Computed values

We ran r²SCAN+rVV10 on monoclinic Tl2Se2O7(100) [C2/c] and found that its ionisation energy is 6.97 eV. When phosphorus on the sulfur site (P(S)) in triclinic LiMgCd2ZnAlS6 [P1] is calculated with the study of a defect (r²SCAN+rVV10, along one configuration coordinate), the room-temperature linewidth of the acceptor emission band is 0.34 eV and the Huang-Rhys factor of the defect is 11.3. We ran the study of adsorption in HSE06+D4 (starting from r²SCAN's structures) on rhombohedral Hf2CN(10-14) [R-3m] and found that its adsorption energy ΔE_H calculated with HSE06+D4 is 0.19 eV, its adsorption energy ΔE_N calculated with HSE06+D4 is 0.08 eV and its ΔE_H* − ΔE_N* at the HSE06-D4 level is 0.10 eV. When arsenic on the selenium site (As(Se)) in cubic Sr3SnSe4 [I-43m] is calculated with the study of a defect (r²SCAN, against HSE06's band edges, with one trapped carrier's self-interaction removed), the formation energy of the defect with the Fermi level at mid-gap, under growth conditions that favour it is 0.49 eV.